Calculations on GaZnTi (P6$_{3}$/mmc) with PBEsol+SOC yield a calculated E$_{gap}$ of 0.00 eV.